Simulation summary

supported W2 cluster on SiO2(101) in the α-cristobalite phase, terminated with 4.9 Si-H groups/nm², lowest-energy flat-lying configuration by r2SCAN+rVV10 -> shortest W-W bond length in the cluster 2.12 Å, nearest-neighbour distance to surface H 1.92 Å, net atomic charge summed over the cluster, Bader method 0.22 e, Hirshfeld-partitioned net spin moment on the supported cluster 0.3 μ_B, binding energy of the cluster to the surface, relative to the free cluster in the same frozen geometry (positive if bound) 0.85 eV
a 4-atom W cluster on bare hexagonal La2O3(0001), lowest flat-lying form by r2SCAN+rVV10 -> shortest W-W bond length in the cluster 2.37 Å, nearest-neighbour distance to surface O 1.99 Å, net atomic charge summed over the cluster, Bader method 0.55 e, Hirshfeld-partitioned net spin moment on the supported cluster 1.7 μ_B, binding energy of the cluster to the surface, relative to the free cluster in the same frozen geometry (positive if bound) 6.86 eV
a 4-atom W cluster on bare C54-TiSi2(001), lowest flat-lying form by r2SCAN+rVV10 (remark: the thin slab distorts; the surface is metastable, as it has a lower form) -> shortest W-W bond length in the cluster 2.45 Å, nearest-neighbour distance to surface Si 2.42 Å, net atomic charge summed over the cluster, Bader method -0.66 e, Hirshfeld-partitioned net spin moment on the supported cluster 0.0 μ_B, binding energy of the cluster to the surface, relative to the free cluster in the same frozen geometry (positive if bound) 14.17 eV